La₂O₃(0001) (hexagonal phase, clean surface), C atom (bonded to 2 O and C, and to O and La of the surface) of intact adsorbed acetic acid, 0.83 nm⁻² coverage | HSE06 ΔSCF on r²SCAN+rVV10 geometries (remark: not checked against measurements; at best metastable, as a reacted form is lower; a little less sure, as it converged slowly) | C 1s binding energy minus that of C bonded to 2 O and C in gaseous AcOH: -2.15 eV
HfZrO₄ (hafnium zirconate) [Pc], complex of Ga substituting for Hf and C substituting for O (Ga_Hf–C_O), polar orthorhombic phase, Hf and Zr in alternate (001) planes, charge +3, on the O site with 2 Zr at 2.04 to 2.16 Å and 1 Hf at 2.13 Å, atom: C with 3 O at 1.41 to 1.44 Å, 1 Ga at 1.94 Å, 1 Hf at 2.82 Å and 1 Zr at 2.84 Å, part of the defect | r²SCAN ΔSCF (remark: such values missed their lab check) | C 1s BE shift referenced to the carbon-on-oxygen defect with charge -2: 8.78 eV | initial-state contribution to the C 1s core-level shift relative to substitutional C on the O site in charge state -2: 7.64 eV | final-state screening term in ΔEB(C 1s) relative to C_O(q = -2): 1.14 eV
SiO₂(101̄0) (α-quartz) hydroxylated with 7.6 vicinal silanols per nm², C atom (in C2H6In; bonded to 3 H and In; one of 2 alike) of the adsorbed product of the step O-H* + InMe3 → O-InMe2* + CH4, 0.76 nm⁻² coverage | r²SCAN ΔSCF on r²SCAN+rVV10 geometries (remark: not checked against measurements; the product may have lower forms) | shift in carbon 1s binding energy from that of carbon bonded to 3 H and In in trimethylindium vapour: 0.02 eV | initial-state part of the C 1s shift relative to C bonded to 3 H and In in gaseous InMe3: 0.69 eV | ΔEFS, final-state part of the C 1s CLS referenced to C bound to 3 H and In in gaseous In(CH3)3: -0.67 eV
clean W(110) surface, C atom (bonded to 3 H and Pt; one of 2 alike) of intact adsorbed Pt(MeCp)Me3, 0.88 nm⁻² coverage | r²SCAN ΔSCF on r²SCAN+rVV10 geometries (remark: not checked against measurements; partly dissociated, with a bond stretched by over 18%; at best metastable, as a reacted form is lower) | C 1s XPS chemical shift vs. C bonded to 3 H and Pt in gas-phase (MeCp)PtMe3 (adsorbate-free surface work function added): -1.30 eV | initial-state part of the C 1s shift (relative to C bonded to 3 H and Pt in gaseous Pt(MeCp)Me3, after adding the adsorbate-free surface's work function): 0.94 eV | final-state (screening) part of the C 1s shift (relative to C bonded to 3 H and Pt in gaseous Pt(MeCp)Me3, after adding the adsorbate-free surface's work function): -2.24 eV